Simulation summary

Formula  Space group  System  Method  Remark  Result
RuSi  No. 221  V_Ru–Br complex, Br next to 8 Si and 4 Ru, including the vacancy's formation, Br taken from HBr with release of H2, removed Ru referred to the pure element  r2SCAN  not checked against measurements  dissolution energy neglecting zero-point vibrations 8.47 eV; dissolution energy including zero-point vibrational energy 8.47 eV
Ga dangling bond with three N back-bonds and added OH near the SiO₂ interface on the polar faces of GaN  -  0.6 Å into the GaN from interface 1, the Ga face, (0001), of GaN against SiO2  TASK  one site in one model; one charge is only metastable; a lower structure may be missing; the passivant also bonds to other atoms; the same calculation in HSE06 missed its lab check  thermodynamic charge transition level ε(+1/0) referenced to the GaN valence band maximum -0.61 eV
fragmentation of adsorbed Al(CH₃)₂F into Al(CH₃)F and CH₃ adspecies on Al-terminated Ni₂Al₃(101̄1)  -  -  rev-vdW-DF2  -  breaking Al-C bond distance at the TS 2.62 Å; magnitude of the imaginary frequency at the transition state in the rigid-slab approximation 102 cm⁻¹; total net Bader charge of the adsorbed species in the TS geometry -1.13 e; change in forward activation energy on including zero-point energy -0.01 eV
Ga-Zn-O in the amorphous phase (Ga:Zn at. ratio 1:2)  -  Zn atom (neighbours O at 1.97, 2.02, 2.03 and 2.10 Å; nearest metal Ga at 2.86 Å; 3.79 Å from the defect) at an O vacancy (charge +2; the missing O was bonded to 1 Ga and 3 Zn; nearest metals Ga at 2.1 Å, Zn at 2.4 Å, Zn at 2.4 Å, Zn at 2.6 Å and Zn at 3.3 Å)  r2SCAN  such values missed their lab check; a learned potential made the glass; includes a lasting rearrangement of the glass  ⁶⁷Zn quadrupolar coupling constant C_Q 18.0 MHz; EFG asymmetry parameter η 0.64
surface step HI_ads → H_ads + I_ads on NbSi₂(101̄2) (Si-terminated) with 7.8 F per nm² preadsorbed  -  1.53 nm² cell  optB88-vdW//rev-vdW-DF2  the same calculation in rev-vdW-DF2 missed its lab check on clean surfaces' barriers; the layer has a lower arrangement that the search missed; the barrier may be too high, as the path starts above the reactants' lowest state; the surface itself rearranges; counts from the reactant's rearranged layer; the top may be too high, as its layer is in a higher form than the reactant's  difference in gas-referenced transition-state energy between the covered and clean surfaces (covered − clean) 0.54 eV
NO adsorbed on Ru(0001) precovered with 3.1 Me-amd per nm²  -  1.59 nm² cell, Me-amd: N,N'-dimethylacetamidinate  rev-vdW-DF2  the layer rearranges into a higher form than its reference, and a lower one may exist  net QTAIM charge on the adsorbate -0.84 e; work function shift upon adsorption -0.05 eV; upper end of the adsorbate's harmonic vibrational spectrum 1267 cm⁻¹
loss of one H atom from adsorbed HCHO to the Ir(111) surface, leaving HCO* and H*, at a CH₂CHCH₂ precoverage of 2.9 per nm²  -  1.03 nm² cell  r2SCAN+rVV10//rev-vdW-DF2  the same calculation in rev-vdW-DF2 missed its lab check on clean surfaces' barriers; the saddle is mainly another motion than the bond's breaking  barrier height from the adsorbed reactant to the transition state 0.10 eV; reverse activation energy relative to the separately adsorbed products 0.84 eV
adsorbed Al(CH₃)₃ on Mo(321) with preadsorbed Br at 6.3 atoms/nm²  -  1.11 nm² cell  RPBE//rev-vdW-DF2  the same calculation in rev-vdW-DF2 missed its lab check on clean surfaces; an adsorbed state may be short-lived  E_ads (negative if bound) 1.34 eV; adsorption energy relative to that on the clean surface (positive = destabilized) 2.63 eV
polar orthorhombic (Pca21) HfO2 with La on 12.5% of the cation sites and compensating vacancies on 3.12% of the O sites, with the dopants filling adjacent cation planes in turn, normal to the polar phase's b axis  -  stress-free, Hf28La4O62 cell  LDA  not checked against measurements  Hill bulk modulus, BH 214 GPa; G_VRH 88 GPa
ZnInGaO4  R3m  Na on In's site, ordered model, neutral, 1e20 defects/cm³, 300 K, relaxation-time approximation  r2SCAN + T-matrix and Boltzmann transport  this method missed its lab check; the real, disordered material conducts heat much less well  frequency up to which the spectral thermal conductivity integrates to 50% of κ_lat 1.3 THz; phonon mean free path at 50% cumulative thermal conductivity 190 nm
diamond cubic Si  No. 227  interstitial Cu, neutral, 1 unpaired electron, 1e20 defects/cm³  PBEsol (partly with r2SCAN force constants) + T-matrix and Boltzmann transport  the same calculation in r2SCAN missed its lab check; leaves out scattering by the defect's spin or reorientation; sensitive to a small gap between the defect's levels  κ_lat at 300 K with boundary scattering (L = 20 nm) 12.4 W/mK; κ_lat at 300 K with boundary scattering (L = 100 nm) 23.8 W/mK; κ_lat at 300 K with boundary scattering (L = 1000 nm) 36.1 W/mK
substitutional Nb on the Ni site in amorphous Ni₅₀Ta₅₀  -  mean over sites  RPBE on r2SCAN geometries  not checked against measurements; a learned potential made the glass; only 2 sites gave a value  substitutional energy with respect to bulk niobium and bulk nickel 1.04 eV